Crystal & Symmetry & System & measured & Method & Remark & Result \\
\hline
In$_{7}$As$_{2}$Bi$_{5}$ & No. 160 & - & - & PET-MAD-S 1.6 (machine-learned potential) & - & mean atomic volume 35.4 Å³ per atom \\
BaSbBiO6 & P312 & - & - & AM05 & - & mean atomic volume 17.2 Å³ per atom \\
NbPt & No. 38 & +1% strain applied along the [001] axis & - & HSE & - & electronic DOS in a window of about ±0.2 eV centered on the Fermi energy 0.580 states/eV per atom; strain energy 1.111 meV per atom; uniaxial tensile stress (negative in compression) 2.085 GPa \\
TaWV$_{2}$C$_{4}$ & No. 156 & - & - & GGA-PBEsol & doubtful & basal-plane resistivity due to electron-phonon scattering at 300 K 52.92 μΩ-cm; phonon-limited electrical resistivity ρ$_{c}$ at 300 K 259.7 μΩ-cm; λ$_{e}$-ph 1.204; electronic mean free path at T = 300 K 1.421 nm \\
CaRuCoSi$_{2}$ & No. 119 & - & - & HSE & - & mean atomic volume 15.8 Å³ per atom \\
YAgSe2 & C2/m & +1% biaxial strain in the (010) plane & unstrained YAgSe2 (orthorhombic, AgErSe2 type, P212121): density = 5.79 g/cm³ (X-ray density) & r²SCAN & - & length of lattice vector a 15.73 Å; b 4.164 Å; c 7.290 Å; mass per unit volume 5.536 g cm⁻³; mean distance to the closest neighbouring atom 2.709 Å; shortest bond length from Y to its first coordination sphere 2.869 Å \\
TaIrPtZn & I-4m2 & - & - & HSE & - & electronic DOS in a window of about ±0.2 eV centered on the Fermi energy 0.073 states/eV per atom; arithmetic mean of the Voigt and Reuss shear moduli 107.4 GPa; Young's modulus (Voigt–Reuss–Hill average) 283.3 GPa; second-order elastic constant C$_{11}$ 331.4 GPa; second-order elastic constant C$_{12}$ 234.9 GPa; second-order elastic constant C$_{13}$ 194.8 GPa \\
Na$_{2}$Pd$_{3}$O$_{4}$ & No. 71 & +1% strain applied along the [001] axis & - & r²SCAN & - & strain energy 0.402 meV per atom; uniaxial tensile stress (negative in compression) 1.061 GPa \\
Ta$_{2}$Mo$_{3}$ & No. 166 & - & - & r²SCAN & - & mass per unit volume 13.10 g cm⁻³; mean distance to the closest neighbouring atom 2.738 Å; length of lattice vector a 4.512 Å; c 14.01 Å; ⟨d$_{NN}$⟩ (Ta site, 14-fold coordination) 2.959 Å \\
Ta$_{8}$MnMo & No. 2 & under 2.5 GPa & - & r²SCAN & - & longest Mn bond length in the first coordination shell 2.706 Å; volume change -1.146 % \\
Ca3In2As4 & C2/m & - & - & GGA-PBEsol & - & arithmetic mean of the Voigt and Reuss shear moduli 22.18 GPa; Young's modulus (Voigt–Reuss–Hill average) 55.05 GPa; frequency of the highest optical mode at Γ in the computed cell 228.8 cm-1; Poisson's ratio (Hill) 0.241; longitudinal wave velocity of the polycrystalline aggregate 3.838 km/s; speed of sound (shear waves, polycrystal) 2.242 km/s \\
ordered BeSnP$_{0.5}$As$_{1.5}$ & No. 5 & biaxial ε$_{∥}$ = +1.5%, (001) plane & - & r²SCAN & without LO-TO splitting & highest Γ-point phonon frequency 514 cm-1 \\
SrCaCdS$_{3}$ & No. 15 & - & - & TASK & - & calculated min. direct gap 3.737 eV \\
elemental silicon & No. 12 & - & Si (Fd-3m): band gap = 1.14 eV (undoped) & GGA-PBEsol & - & calculated bandgap energy 0.15 eV \\
NbNi$_{2}$ & No. 227 & - & - & HSE12 & without LO-TO splitting & highest Γ-point phonon frequency 393 cm-1 \\
infinite-layer SrCuO$_{2}$ & No. 123 & - & - & GGA-PBEsol & - & basal-plane resistivity due to electron-phonon scattering at 300 K 6.612 μΩ-cm; phonon-limited electrical resistivity ρ$_{c}$ at 300 K 719.3 μΩ-cm; λ$_{e}$-ph 0.140; electronic mean free path at T = 300 K 22.04 nm \\
BaTi$_{2}$P$_{2}$ & No. 139 & - & - & r²SCAN & - & ΔH$_{f}$ -1.19 eV atom⁻¹ \\
CuPN2 & I-42d & - & - & GGA-PBEsol & - & calculated bandgap energy 1.76 eV \\
BaAuIn$_{3}$ & No. 107 & - & - & PET-MAD-S 1.6 (machine-learned potential) & - & minimum optical phonon frequency ω$_{min}$ at the Γ point (imaginary modes negative) 47.48 cm-1 \\
GaAl$_{2}$N$_{2}$P & No. 8 & - & - & PET-OMat-S (machine-learned potential) & without LO-TO splitting & highest Γ-point phonon frequency 659 cm-1 \\
ScIn$_{2}$SbTe$_{6}$ & No. 6 & - & - & DFT-LDA & doubtful & conduction-band effective mass 0.43 m0 \\
Ta$_{2}$NbIr & No. 123 & - & - & GGA-PBEsol & without LO-TO splitting & highest Γ-point phonon frequency 243 cm-1 \\
KSmSe$_{2}$ & No. 166 & under 1 GPa & - & SCAN+rVV10 & - & mean atomic volume 29.2 Å³ per atom \\
NaAl$_{2}$BiO$_{6}$ & No. 146 & - & - & GGA-PBEsol & - & minimum optical phonon frequency ω$_{min}$ at the Γ point (imaginary modes negative) 166.6 cm-1 \\
BaSrRuCdO$_{6}$ & No. 8 & - & - & v2-sregTM & - & magnetic moment per atom 0.20 μ_B/atom \\
rocksalt zirconium(IV) carbide & No. 225 & -2% strain applied along the [111] axis & - & r²SCAN & - & electronic DOS in a window of about ±0.2 eV centered on the Fermi energy 0.133 states/eV per atom; strain energy 6.655 meV per atom; uniaxial tensile stress (negative in compression) -8.097 GPa \\
1T-TiS2 & P-3m1 & +2% uniaxial strain along [11-20], other dimensions held & - & HSE06+D3(BJ) & without LO-TO splitting & highest Γ-point phonon frequency 405 cm-1 \\
Ta2MoSe4Te2 & P3m1 & -2.4% uniaxial strain along [11-20] & - & r2SCAN+rVV10 & without LO-TO splitting & highest Γ-point phonon frequency 293 cm-1 \\
SrSnTe$_{2}$ & No. 166 & - & - & GGA-PBEsol & - & mean atomic volume 33.9 Å³ per atom \\
CaMgAgAlS$_{4}$ & No. 82 & - & - & r²SCAN & - & mass per unit volume 2.857 g cm⁻³; mean distance to the closest neighbouring atom 2.384 Å; length of lattice vector a 5.936 Å; c 10.81 Å; average bond length from Mg to its 4 closest atoms 2.437 Å; average bond length from Ca to its 4 closest atoms 2.699 Å \\
Sc$_{2}$SbBi & No. 194 & under 1 GPa & - & r²SCAN & - & length of lattice vector a 4.187 Å; c 13.76 Å; mass per unit volume 6.685 g cm⁻³; mean distance to the closest neighbouring atom 2.947 Å; shortest bond length from Bi to its first coordination sphere 3.010 Å; longest Bi bond length in the first coordination shell 3.010 Å \\
CsZnSb & No. 187 & - & - & HSE & - & calculated min. direct gap 1.147 eV; hole conductivity effective mass (directional harmonic mean) 0.153 m0; arithmetic mean of the Voigt and Reuss shear moduli 17.17 GPa; Young's modulus (Voigt–Reuss–Hill average) 42.03 GPa; second-order elastic constant C$_{11}$ 70.02 GPa; second-order elastic constant C$_{12}$ 20.73 GPa \\